With r²SCAN-D4//ωB97X-D3(BJ), we obtain for the homogeneous gas reaction MoI<sub>4</sub> + SiH<sub>3</sub> → MoI<sub>3</sub> + SiH<sub>3</sub>I (abstraction route) (remark: the same calculation in ωB97M-V missed its lab check on transition metals' reaction enthalpies) a Δ<sub>r</sub>H(298 K) of -63.8 kJ/mol.

With rev-vdW-DF2, we obtain for Ni-doped stepped Ru(10-15) (one dopant atom on the Ru site 0.8 Å below the surface) (remark: this method missed its lab check on pure metals) a substitutional formation energy referenced to ferromagnetic solid Ni and to solid Ru of 0.01 eV and an energy of segregation from the corresponding site 3.9 Å deep to this site (negative if favorable) of -0.35 eV.

With r²SCAN+rVV10, we obtain for the reaction N(surface) + 3 HF(g) → 3 F(surface) + NH3(g) on rearranged form of amorphous Si3N4 with F and NH, after replacing 0.9 N per nm² by 3 F each (surface unit cell of 1.16 nm²) (remark: not checked against measurements; its edge-sharing tetrahedra may be unusually reactive; one patch of a glass that a learned potential made) a ΔE<sub>r</sub> averaged over coverage from 0 to this value of -4.79 eV.

Calculations on an O atom (bonded to 2 In, 1 Ga and 1 Zn; 2.96 Å from the defect) at interstitial H (charge +1; as a hydroxyl; nearest metals Zn at 2.6 Å, Ga at 2.7 Å, Zn at 2.8 Å, Zn at 2.8 Å and In at 2.9 Å) in amorphous 5:1:6 indium-gallium-zinc oxide with HSE06 on r²SCAN geometries (remark: such values missed their lab check; a learned potential made the glass) yield a ¹⁷O quadrupole coupling constant (C_Q) of -1.09 MHz.

Calculations on oxygen vacancy near the a-Al<sub>2</sub>O<sub>3</sub>/a-In<sub>3</sub>GaZn<sub>2</sub>O<sub>8</sub> interface (6.7 Å into the a-In<sub>3</sub>GaZn<sub>2</sub>O<sub>8</sub> layer from interface 2, bonded to 4 In, E<sub>F</sub> at E<sub>V</sub>(a-In<sub>3</sub>GaZn<sub>2</sub>O<sub>8</sub>), reference: O<sub>2</sub> molecules) with HISS (remark: one site in one model; not checked against measurements) yield an E<sub>f</sub> (q = 0) of 2.93 eV.

With B2GP-PLYP-D3(BJ)//ωB97X-D3(BJ), we obtain for the gas-phase dissociative electron attachment e⁻ + Ru(iPrCp)2 → Ru(iPrCp) + iPrCp⁻ (remark: not checked against measurements) a thermodynamic threshold (T = 0 K) of 4.62 eV.

Calculations on the etch step (*O)3SiF + CH3F(g) → (*O)2SiF2 + *OCH3 (CH3F breaking the Si-O back bond) on α-cristobalite SiO<sub>2</sub>(101) at a single-silanol coverage of 4.9 groups/nm² (1.63 nm² supercell) with HSE06-D3(BJ)//r²SCAN+rVV10 (remark: not checked against measurements) yield a pre-reaction adsorption energy (negative = favorable) of -0.41 eV and a reaction energy ΔE<sub>r</sub> (product relative to isolated reactants) of 0.28 eV.

Calculations on oxygen interstitial in melt-quenched amorphous InGaZnO<sub>4</sub> (3 K/ps) (at a site where it rests at charge 0 as a peroxide ion, with O bonded to Ga at 1.89 Å, In at 2.19 Å, and O bonded to Zn at 1.96 Å, In at 2.25 Å, Ga at 2.33 Å, Fermi level at the conduction band minimum, against ½O2) with HSE06 (relaxed in HSE06) (remark: a learned potential made the glass; not checked against measurements, and a related check on crystals missed; one site in one model) yield an E<sub>f</sub> (q = 0) of 1.03 eV, an E<sub>f</sub> (q = -1) of 0.18 eV and an E<sub>f</sub> (q = -2) of -1.40 eV.

Calculations on K<sub>i</sub> in GeSi<sub>3</sub> [P-4m2] (alloy with an ordered atomic arrangement) with r²SCAN with HSE06 band edges (remark: a lower state may be missing; this method missed its lab check) yield a highest stable defect charge state of 1 e and a lowest stable charge state of 0.00 e.

Calculations on the gas-phase ion-pair formation e⁻ + Ti(OMe)2 → Ti(OMe)⁺ + OCH3⁻ + e⁻ with r²SCAN-D4//ωB97X-D3(BJ) (remark: not checked against measurements) yield a thermodynamic threshold (T = 0 K) of 9.49 eV.

With rev-vdW-DF2, we obtain for the reaction Co(CO)* → Co* + CO* on Co/Si-terminated CoSi(100) precovered with 13.7 Si per nm² (1.17 nm² surface supercell) (remark: this method missed its lab check on clean surfaces' barriers; the barrier may be too high, as the path starts above the reactants' lowest state; the saddle has no imaginary mode on a rigid slab) an intrinsic activation energy of the surface step, from the adsorbed reactant of 1.52 eV.

Calculations on N-doped amorphous Ga-Zn-O (one N_O, Ga:Zn = 1:1) (on a threefold-coordinated O site with Ga (1.83, 1.88 Å) and Zn (1.99 Å) neighbors in the pristine host) with r²SCAN (remark: a learned potential made the glass; not checked against measurements, and a related check on crystals missed; a single hole may be bound too weakly; one site in one model) yield a (+1/0) donor level below the conduction band of 1.28 eV, a (0/-1) acceptor level below the conduction band of 0.79 eV, a (+1/0) donor level above the valence band of 0.49 eV and a (0/-1) acceptor level above the valence band of 0.98 eV.